First-principles data

At the HSEsol level, a (110)-oriented surface of Ba2MgBi2 intermetallic in Cmc21, orthorhombic (4.8-Å-thick slab) shows an electron affinity (EA) of 2.14 eV.
At the vdW-DF2 level, the (110) surface of Ca2AuBi in Fm-3m (10.6 Å film) (remark: doubtful: the gap is so narrow that the bands may be crossed or inverted) shows a theoretical energy band gap of 0.12 eV.
At the r²SCAN+rVV10 level, Ni substituting for Ga in Ga2SiO5 in Cmcm (12.5% Ni) shows a theoretical maximum bandgap in the neighbourhood of the Fermi energy of 1.372 eV and a theoretical electronic gap between occupied and empty levels of 1.372 eV.
At the r2SCAN meta-GGA level, Sr2CuCrO3S in P4/nmm, tetragonal shows a maximum spin magnetic moment on a single atom of 2.440 Bohr magnetons.
According to HSE06 hybrid DFT, the (100) surface of CuSn4 in P4/nbm (9.4 Å film) (remark: doubtful: it includes the strain energy of another functional's geometry) has a surface formation energy of 0.56 J m-2.
At the PET-OMat-S (machine-learned potential) level, a (11-20)-oriented surface of InCdTiCl6 (indium cadmium titanium chloride) in P312, trigonal (9.9-Å-thick slab) shows a surface formation energy of 0.12 J m-2.
According to DFT (PBEsol), S substituting for C (next to 6 Ti) in HfTi4C2N3 in R3m (1 in 8) has an average DOS within approximately ±0.4 eV of the Fermi level of 0.335 states/eV per atom.
At the r2SCAN meta-GGA level, Ba2Sc2Cu2Te3Se3 in Cm, monoclinic shows a calculated density of 5.619 g/cm^3, a mean nearest-neighbour distance of 2.681 Å, a unit-cell parameter a of 14.46 Å, a unit cell dimension b of 4.179 Å, a c of 10.90 Å and a β (conventional cell) of 93.96 degrees.
According to PET-MAD-S 1.6 (machine-learned potential), a neutral N vacancy (site 1 of 2) in Hf5Al2N3 (hafnium aluminum nitride) in R-3m, rhombohedral (40-atom cell, μ_i = μ_i(pure element)) has a ΔE_f of 4.52 eV.
At the DFT-LDA level, a (111)-oriented film of IrRh3 intermetallic (approximately 11 Å thick, with Co on the outermost Ir sites) shows an average DOS within approximately ±0.2 eV of the Fermi level of 1.528 states/eV per atom, a spin polarization ratio near the Fermi energy of -10.44 % and a maximum spin magnetic moment on a single atom of 1.678 Bohr magnetons.
According to DFT (PBEsol), Ag3Br2Cl2 in P-1, triclinic has a formation energy per atom of -0.43 eV atom⁻¹.
According to r²SCAN+SOC, a (11-20)-oriented surface of HgZn2S3 (mercury zinc sulfide) in P3m1, trigonal (7.8-Å-thick slab) (remark: doubtful: it includes the strain energy of another functional's geometry) has a surface formation energy of 0.36 J m-2.
At the r2SCAN meta-GGA level, In2AsSb in P4/nmm (remark: doubtful: it includes the strain energy of another functional's geometry) shows a formation energy per atom of -0.04 eV atom⁻¹.
At the r2SCAN meta-GGA level, CaYIr2Ga intermetallic in Imm2, orthorhombic shows a unit-cell parameter a of 4.041 Å, a unit cell dimension b of 5.768 Å, a c of 8.649 Å, a calculated density of 9.606 g/cm^3, a mean nearest-neighbour distance of 2.717 Å and a smallest interatomic separation of 2.550 Å.
At the DFT-LDA level, a neutral S vacancy (site 2 of 3) in FeTa2S6 (iron tantalum sulfide) in C2/m, monoclinic (27-atom cell, μ_i = μ_i(pure element)) (remark: doubtful: it includes the strain energy of another functional's geometry) shows a ΔE_f of 3.03 eV.
At the PET-OMat-S (machine-learned potential) level, La4YIn5 intermetallic in P4/mmm, tetragonal (remark: without LO-TO splitting) shows a highest Γ-point phonon frequency of 131 cm^-1.